First-principles data

bare Mo(110) surface, reaction Ru(EtCp)2 → C14H17Ru* + H* (by C-H scission; Ru(EtCp)2 = bis(ethylcyclopentadienyl)ruthenium) at a full inhibitor layer of acetylacetone (enol) (bound by Hacac → C5H7O2* + ½ H2; 3.3 per nm²), less one molecule per cell,, 1.54 nm² cell
functional: optB88-vdW//r²SCAN+rVV10
remark: not checked against measurements; an unconfirmed saddle
E_TS − E(separated reactants): 0.79 eV
energy barrier with respect to the adsorbed state: 1.77 eV
change in transition-state energy on inhibition, inhibited minus uninhibited, most favourable site on each surface: 3.27 eV

antipolar Pbca-HfO₂ with 3.12% of the host cations replaced by barium and 1.56% of the oxygen sites left vacant to compensate, clamped to the polar phase's (111) plane at -2% biaxial strain, in its own lowest orientation, one quasi-random Hf31BaO63 cell
functional: LDA
remark: not checked against measurements
shortest pseudocubic lattice parameter: 4.925 Å
intermediate axis length of the pseudocubic unit cell: 5.000 Å
longest pseudocubic lattice constant: 5.159 Å

bare silicon (001) surface with a 2×1 reconstruction, band of the bend of SiH bonded to three Si (2 modes per cell) at the reacting site after the step PH3(g) → PH2* + H* (at the two atoms of one dimer (bare Si and bare Si)), 2.4 nm² cell
functional: PBEsol
remark: not checked against measurements; the product may have lower forms
out-of-plane IR intensity per cell: 0.1 km/mol

Si adatom on TiSi₂(010) (C49 phase, Si-terminated), ideal cut, lowest-energy termination
functional: RPBE
remark: not checked against measurements; this ideal face wouldn't be stable in equilibrium
ΔE_f^eff vs. stoichiometric bulk at 300 °C: -0.74 eV

low-density amorphous structure of InGaZnO₄ at 4.75 grams per cubic centimetre, Ga atom (bonded to 4 O; 3.94 Å from the defect) at an O vacancy holding one H (charge +1; as H on metal; the missing O was bonded to 1 Ga and 2 Zn; nearest metals Ga at 1.8 Å, Zn at 2.1 Å, Zn at 2.8 Å, In at 3.1 Å and Ga at 3.7 Å)
functional: HSE06 on r²SCAN geometries
remark: such values missed their lab check; a learned potential made the glass; the sign means little, as η is near 1
⁷¹Ga NMR quadrupolar coupling parameter C_Q: 11.2 MHz

gaseous MoOI2, name: diiodooxomolybdenum
functional: ωB97X-D3(BJ)
Mo-O internuclear distance: 1.636 Å
Mo–I distance (center to ligand): 2.585 Å
I–Mo–I angle: 122 deg
θ_I-Mo-O: 119 deg

amorphous Ta₂O₅ network, reaction Ta-O + NH3 → Ta-NH2 + H-O of one molecule with one Ta-O bond, at one 1.92 Å bond picked for a low product, with the attacked Ta bonded to 5 O, and the leaving O to 2 Ta at an angle of 153° to the bond, with the molecule beside it, before it reacts
functional: r²SCAN+rVV10
remark: a learned potential made the glass
d(Ta–O) between the attacked and leaving atoms: 1.96 Å
r(Ta_attacked–N_molecule): 2.21 Å
separation between the incoming molecule's N and the transferred H: 1.02 Å
distance between the leaving-group oxygen and the transferring hydrogen: 2.64 Å

initial complex of MoO₂I₂ with AlH₃ on the gas-phase ligand-exchange pathway to MoH(O)₂I + AlH₂I, singlet
functional: ωB97M-V//ωB97X-D3(BJ)
remark: not checked against measurements
H − H(separated reactants) at 298 K: -79.0 kJ mol⁻¹

AlN(0001), with NH2 on three in four of the top Al atoms and NH3 on the rest, carrying the product of N-H* + Mo(NtBu)2(NMe2)2 → N-Mo(NtBu)2(NMe2)* + HNMe2, H2 adsorbed, 1.00 nm² cell, gas at 10 Pa
functional: transition-state theory on optB88-vdW//r²SCAN+rVV10
remark: not checked against measurements; the polar slab has an unscreened field; the precursor's own reaction is doubtful
log10 θ_eq of the intact molecule at 250 °C, neglecting reactions: -6.2

layered hexagonal (held flat) GaN with Er on 50% of the cation sites, stress-free, one quasi-random Ga24Er24N48 cell
functional: r²SCAN+rVV10
average Bader charge of Ga: 1.60 e
average Bader charge of Er: 1.92 e
average Bader charge of N: -1.76 e

α-cristobalite SiO2(101) with 2.4 OSiMe3 and 2.4 OH per nm², recoil ejection of H from the surface, kick along the outward normal to the H atom, which has 1 H-C bond to the surface and is outermost, 1.63 nm² cell at 0 K
functional: r2SCAN
remark: on a coarse k-mesh that may miss the band edges
calculated slab band gap before the recoil: 6.01 eV

reaction BH₃* + Cl* → BH₂* + HCl* on Rh(111) precovered with 4.0 Cl per nm², 1.01 nm² cell
functional: optB88-vdW//rev-vdW-DF2
remark: the same calculation in rev-vdW-DF2 missed its lab check on clean surfaces' barriers; an adsorbed state may be short-lived; only an estimate, as no saddle converged; the top lies below the separated reactants or products
E_a of the reverse step, with the products adsorbed apart as the reference: -0.03 eV